Computed values

## rhombohedral SrPb3S4 [No. 166], +1% uniaxial strain along [1-100]
PET-OMAD-S (machine-learned potential) results
E_strained − E_unstrained: 0.417 meV per atom
uniaxial stress σ (positive in tension): 0.512 GPa